Ga2AlNP2 (P3m1), aluminum-site indium (next to 1 N), In doping level: 16.7% / r2SCAN / lattice constant a: 3.659 Å / lattice constant c: 18.08 Å / mean distance from the doped site to its nearest neighbour: 2.180 Å / change in volume per atom: 1.580 %
YZn4Ga (Cmmm) / r2SCAN / lattice constant a: 5.235 Å / lattice constant b: 9.309 Å / lattice constant c: 4.144 Å / density: 6.910 g/cm³ / mean distance to the nearest neighbour: 2.642 Å / mean distance from Ga to its 8 nearest neighbours: 2.653 Å
fergusonite YNbO4, niobium-site cadmium, 1 of 4 replaced / HSE06 / lattice constant a: 7.603 Å / lattice constant b: 11.09 Å / lattice constant c: 5.387 Å / mean distance from the doped site to its 4 nearest neighbours: 2.210 Å / change in volume per atom: 2.059 %
BiSb2Te3 (P-3m1), tellurium-site phosphorus (next to 3 Sb), 1 of 18 replaced / r²SCAN+D3(BJ) / lattice constant a: 4.315 Å / lattice constant c: 24.08 Å / mean distance from the doped site to its 3 nearest neighbours: 2.648 Å / change in volume per atom: -1.829 %
Hf5TiN6 (P-6m2), hafnium-site zirconium (site 3 of 3), 1 of 20 replaced / r2SCAN / lattice constant a: 3.115 Å / lattice constant c: 16.14 Å / mean distance from the doped site to its 6 nearest neighbours: 2.274 Å / change in volume per atom: 0.155 %
trirutile NiTa2O6, nickel-site silicon, 1 of 4 replaced / r2SCAN / lattice constant a: 4.669 Å / lattice constant c: 9.099 Å / mean distance from the doped site to its 6 nearest neighbours: 1.847 Å / change in volume per atom: -2.335 %
ordered GeSb2S1.5Te2.5 (Cm) / r²SCAN+rVV10 / lattice constant a: 7.119 Å / lattice constant b: 4.109 Å / lattice constant c: 26.90 Å
Ta3WC3 (R3m) / r2SCAN / lattice constant a: 3.087 Å / lattice constant c: 30.56 Å / density: 15.07 g/cm³ / mean distance to the nearest neighbour: 2.183 Å / shortest distance between two atoms: 2.168 Å
ZrAl3 (C2/m) / r2SCAN / lattice constant a: 5.654 Å / lattice constant b: 5.654 Å / lattice constant c: 9.063 Å
InBP2 (R3m), phosphorus-site sulfur (next to 3 B), S doping level: 25% / r2SCAN / lattice constant a: 3.869 Å / lattice constant c: 36.46 Å / change in volume per atom: 7.886 %
PdZrAs2, (100)-oriented slab, around 8 Å in thickness, indices relative to the ordered structure's axes / PBEsol / lattice constant a: 3.863 Å / lattice constant b: 9.186 Å / mean distance to the nearest neighbour: 2.590 Å / height between the outermost atoms: 6.197 Å
2H-NbS2, niobium-site gallium, 1 of 8 replaced / r²SCAN+D3(BJ) / lattice constant a: 3.339 Å / lattice constant c: 11.99 Å / mean distance from the doped site to its 6 nearest neighbours: 2.495 Å / change in volume per atom: 1.103 %
Ba2SiSSe3 (P21/m), selenium-site phosphorus (site 1 of 2), P doping level: 16.7% / HSE06 / lattice constant a: 6.883 Å / lattice constant b: 7.049 Å / lattice constant c: 9.129 Å / mean distance from the doped site to its nearest neighbour: 2.228 Å / change in volume per atom: -1.968 %
2H-BaNiO3 (P63/mmc), nickel-site gallium, 1 of 6 replaced / r2SCAN / lattice constant a: 5.655 Å / lattice constant c: 4.826 Å / mean distance from the doped site to its 6 nearest neighbours: 1.985 Å / change in volume per atom: 1.185 %
Sn3Sb2As (I4/mmm) / r2SCAN / lattice constant a: 4.262 Å / lattice constant c: 18.02 Å
Bi4Si3O12 (I-43d), W substituting for Bi, 1 in 8 / r2SCAN / lattice constant a: 10.22 Å / mean distance from the doped site to its 3 nearest neighbours: 2.022 Å / change in volume per atom: -2.675 %